Ag₃CdBi₈S₁₅ in P1, pair in the middle configuration
functional: PBEsol
remark: doubtful: the reference from which the result counts may be unsound
interaction energy of the pair (negative for attraction): 0.761 eV

ordered K₀.₅Na₀.₅TlBr₂ in P2/m, thallium-site lead (site 1 of 2), substitution level 1/8
functional: HSE06
remark: doubtful: it includes the strain energy of another functional's geometry
substitution energy: 1.64 eV

Rb₂In₂As₂O in C2/m
functional: MACE-MPA-0+D3(BJ) (machine-learned potential)
bulk modulus: 33 GPa

Sc₆AlN₇ in C2/m
functional: r2SCAN
energy of formation: -2.03 eV per atom

VCoNi₃Si₇ in Amm2, silicon-site arsenic (site 3 of 5), substitution level 1/14
functional: HSE12s
density of states within about 0.4 eV of the Fermi level: 0.301 states/eV per atom

La₃Au₂As₄(110) in C2/m, 7.9 Å slab
functional: r2SCAN
mean distance to the nearest neighbour: 2.681 Å
distance between the film's outermost nuclei: 6.799 Å
shortest distance between two atoms: 2.517 Å

Ba₃InSe₄Br in Fmmm, bromine-site iodine, substitution level 1/4
functional: DD-r2SCANH
theoretical widest gap near the Fermi level: 3.782 eV
theoretical gap between filled and empty levels: 3.782 eV

ordered In₀.₂Ga₀.₄Al₀.₄As in Cm
functional: r2SCAN
energy of formation: -0.14 eV per atom

Ba2Pt2In in C2/c, (010) surface, 12.4 Å film
functional: BEEF-vdW
density of states within about 0.2 eV of the Fermi level: 0.547 states/eV per atom

TiPt₂(010) in Immm, 11.3 Å slab
functional: LDA
work function: 4.42 eV

MgZn₂O₃ in I4̄m2, neutral magnesium monovacancy, simulation box of 30 atoms
functional: r2SCAN
mean outward shift of the defect site's first shell of neighbours: 0.212 Å
largest shift of a host atom: 0.214 Å

Ta₅Ru in C2/m
functional: SCAN+rVV10
density of states within about 0.2 eV of the Fermi level: 0.673 states/eV per atom

ordered Zr₀.₂₅Ti₀.₇₅PtSi in Pm, titanium-site tantalum (site 1 of 3), substitution level 1/6
functional: PBEsol
substitution energy: 0.83 eV

Ta₂Ru in Cmcm, neutral tantalum monovacancy (next to 6 Ru and 8 Ta), 36-site supercell, μ_Ru at the Ru-rich limit
functional: PBEsol
defect formation energy: 1.68 eV

NaBiTi2O6 in R3, neutral Bi-on-Na antisite, 40-atom cell, from the pure elements
functional: PET-OMat-S (machine-learned potential)
defect formation energy: 3.26 eV

Ti₂RhPtCuAgAl₂ in I4̄
functional: PET-OMat-S (machine-learned potential)
shear modulus (Hill average): 36.89 GPa
Young's modulus (Hill average): 102.5 GPa
highest zone-centre vibration of the computed cell: 312.4 cm⁻¹
energy of mixing from Ti2RhPtCu2Al2 and Ti2RhPtAg2Al2 in the P-4m2 structure: 1.929 meV/atom
Poisson's ratio (Hill average): 0.389

WCo₂Ni, (100)-oriented film, ~9 Å slab cut parallel to {110} of the tetragonal parent structure, with Pt occupying the outermost Co sites
functional: optB86b-vdW
density of states within about 0.2 eV of the Fermi level: 1.126 states/eV per atom

Sc₂Hf₂N₃ in P1̄, neutral carbon interstitial defect, simulation box of 28 atoms
functional: HSE06
density of states within about 0.4 eV of the Fermi level: 0.232 states/eV per atom

TiIrSi in Pnma
functional: revTPSS
remark: doubtful: the average over energy may be far from the value at the Fermi level itself, and can even change the other way
density of states within about 0.4 eV of the Fermi level: 0.636 states/eV per atom

TaMoFe₄ in F4̄3m, neutral molybdenum monovacancy, 24-site supercell, all Δμ = 0 relative to the elemental phases
functional: PBEsol
defect formation energy: 2.90 eV

Ti₂WCu in P4/mmm
functional: PBEsol
bulk modulus: 164 GPa

K2PbSeTe in P21/m, (010) surface, 13.5 Å film
functional: HSE06
surface energy: 0.20 J/m²

ordered Zr₀.₅Ti₀.₅AsTe(100) in Imm2, 7.2 Å slab
functional: r2SCAN
remark: doubtful: it includes the strain energy of another functional's geometry
surface energy: 1.03 J/m²

TaPt₂Si₃(110) in Pmc2₁, 10.0 Å slab
functional: HSE06
density of states within about 0.2 eV of the Fermi level: 0.275 states/eV per atom

Sn₂CdSeTe₂ in C2
functional: PET-OMat-S (machine-learned potential)
volume: 29.9 Å³ per atom

ZrAuIn in F4̄3m, indium-site cadmium, substitution level 1/8
functional: HSE06
remark: doubtful
theoretical widest gap near the Fermi level: 0.566 eV
net spin moment of the cell: 0.250 μB
largest spin moment on one atom: 0.012 μB

Y4Ga2SnGe3 in Cm
functional: PBEsol
longitudinal speed of sound in a polycrystal: 4.598 km/s
transverse speed of sound in a polycrystal: 2.557 km/s
elastic Debye temperature: 303.2 K

TiRuO4 in P21/c, (001) surface, 4.9 Å film
functional: MACE-MPA-0 (machine-learned potential)
surface energy: 0.98 J/m²

Ti2Co3Ni in R-3m
functional: HSE06
remark: doubtful: the cells may be in different spin or electronic states, so their differences needn't come from the stated change
density of states within about 0.4 eV of the Fermi level: 0.879 states/eV per atom

La₂PtPd, (112̄0)-oriented film, approximately 8 Å thick, {110} in cubic notation, with yttrium replacing the outermost lanthanum
functional: HSE06
theoretical band gap: 0.00 eV

Rb₂KOCl in Cmcm
functional: PBEsol
energy of formation: -1.40 eV per atom

Nb10Ga6C in P-31m, V substituting for Nb (site 1 of 3), 1 in 30
functional: mTASK
density of states within about 0.4 eV of the Fermi level: 0.491 states/eV per atom